Simulation summary

| compound | system | method | remark | result |
|---|---|---|---|---|
| acac_ad + NH$_3$_ad → Hacac_ad + NH$_2$_ad on the (111) surface of Cu | Hacac: acetylacetone (enol), acac: acetylacetonate | r²SCAN+rVV10//rev-vdW-DF2 | the same calculation in rev-vdW-DF2 missed its lab check; a lower minimum lies just before the saddle | activation barrier from the separately adsorbed reactants 0.97 eV |
| an isolated pair of neutral H and As atoms | lowest electronic state found, spin-unrestricted | scalar-relativistic r²SCAN | - | expectation value of S² (0.05 Å apart) 2.01; expectation value of S² (0.07 Å apart) 2.01; expectation value of S² (0.1 Å apart) 2.01; expectation value of S² (0.125 Å apart) 2.01; expectation value of S² (0.15 Å apart) 2.01; expectation value of S² (0.2 Å apart) 2.01 |
| amorphous InGaZnO4 of low density (5.24 g/cm³) | O atom (bonded to 1 In and 2 Ga; 3.04 Å from the defect) at interstitial H (charge -1; as H on metal; nearest metals In at 1.8 Å, In at 1.9 Å, Zn at 2.6 Å, Ga at 2.8 Å and In at 3.4 Å) | r2SCAN | not checked against measurements; a learned potential made the glass; usually not the lowest form at this charge; includes a lasting rearrangement of the glass; without the cell's charged background, about 0.2 eV higher per unit of positive charge; with the core hole its sign may differ | initial-state O 1s binding-energy shift (relative to its element's mean in the defect-free film) 0.08 eV; initial-state O 1s binding-energy shift (relative to the same atom without the defect) -0.04 eV |
| amorphous ternary oxide containing gallium and zinc in a mole ratio of 1 to 2 | Ga atom (neighbours O at 1.80, 1.84 and 1.87 Å; nearest metal Zn at 2.89 Å; 1.73 Å from the defect) with the most spin in its sphere at an O vacancy (charge +1; the missing O was bonded to 2 Ga and 1 Zn; nearest metals Ga at 1.7 Å, Zn at 1.9 Å, Zn at 2.5 Å, Ga at 3.2 Å and Zn at 3.6 Å) | r2SCAN | a learned potential made the glass; this form is never the stable one in HSE06 | net s spin on the atom (in its PAW sphere) 0.071 electrons; net p spin on the atom (in its PAW sphere) 0.094 electrons; net d spin on the atom (in its PAW sphere) 0.009 electrons |
| NH3 adsorbed on GaN(0001), with NH2 on three in four of the top Ga atoms and NH3 on the rest | molecularly adsorbed at 0.95 per nm² | r²SCAN+rVV10 | the slab has an unscreened polarization field | net Bader charge on the adsorbate 0.03 e; vacuum level shift on adsorption -0.59 eV |
| gaseous Si(SiCl3)⁻ | triplet, anion of: (trichlorosilyl)silicon | ωB97X-D3(BJ) | - | Hirshfeld charge on the central Si atom -0.44 e; Hirshfeld charge on the trichlorosilyl ligand -0.56 e; Hirshfeld spin population on the central Si atom 1.57; Hirshfeld spin population on the trichlorosilyl ligand 0.43 |
| gas-phase DEA reaction AuBr$_2$ + e⁻ → AuBr⁻ + Br | - | B2GP-PLYP-D3(BJ)//ωB97X-D3(BJ) | not checked against measurements | thermochemical threshold energy at 0 K 0.08 eV |
| single gas-phase pair of neutral Mg and Ru atoms | collision treated classically, repulsive wall only, lowest state found, as a function of relative translational energy | scalar-relativistic Hartree-Fock | not checked against measurements | momentum-transfer cross section (at 100 eV) 3.60 Å²; momentum-transfer cross section (at 300 eV) 2.11 Å²; momentum-transfer cross section (at 1000 eV) 1.03 Å²; momentum-transfer cross section (at 3000 eV) 0.488 Å² |